Computed values

At the r²SCAN molecular dynamics level, the recoil ejection of O from the surface of clean Cu(111) + 1.5 O/nm² (outermost surface O, 3-fold coordinated to Cu, one run after a 5.02 eV kick straight out along the normal, lateral cell area 0.66 nm², 0 K) (remark: may be off, as the trajectory didn't conserve energy well) shows a normal kinetic energy of the O atom at 7.23 fs of 3.75 eV, a normal kinetic energy of the O atom at 16.52 fs of 1.80 eV, a normal kinetic energy of the O atom at 30.03 fs of 0.88 eV, a normal kinetic energy of the O atom at 47.73 fs of 0.43 eV and a normal kinetic energy of the O atom at 71.73 fs of 0.19 eV.